With DD-PBE0 on HSE06 geometries, we obtain for the oxygen-hafnium pair (O_{N}–Hf_{Al}) in AlN (aluminum nitride) (charge +1, spin 1/2, about C1 symmetry, nucleus: N with 3 Al at 1.87 to 1.90 Å and 1 Hf at 2.10 Å, 2.1 Å from the atom with the most spin) an isotropic hyperfine parameter A_iso of ¹⁴N of 13.4 MHz, a ¹⁴N anisotropic hyperfine constant b (A∥ = a + 2b) of 1.85 MHz, a quadrupolar coupling constant CQ for nitrogen-14 of -0.80 MHz and a Voronoi spin population of the atom of 0.041 electrons.

With DD-PBE0 on HSE06 geometries, we obtain for platinum in an interstitial position in GaN (gallium nitride) (charge +3, spin 1/2, about C1 symmetry, nucleus: N with 4 Ga at 1.96 to 2.03 Å and 1 Pt at 2.39 Å, 2.39 Å from the atom with the most spin) (remark: this charge is never the stable one) an isotropic hyperfine parameter A_iso of ¹⁴N of 36.9 MHz, a ¹⁴N anisotropic hyperfine constant b (A∥ = a + 2b) of 11.3 MHz and a Voronoi spin population of the atom of 0.217 electrons.

Calculations on a boron vacancy in h-BN (P63/mmc) (at the measured lattice, charge 0, spin 1/2, about C2v symmetry, nucleus: N with 2 B at 1.40 to 1.41 Å, with the most spin, mean of 2 alike) with HSE06 (remark: may be spin-contaminated) yield an isotropic hyperfine parameter A_iso of ¹⁴N of 70.9 MHz, a ¹⁴N anisotropic hyperfine constant b (A∥ = a + 2b) of 39.1 MHz, a quadrupolar coupling constant CQ for nitrogen-14 of 4.82 MHz, an electric field gradient asymmetry parameter of 0.27, a Voronoi spin population of the atom of 0.809 electrons and a s-orbital spin population in the atom's PAW sphere of 0.036 electrons.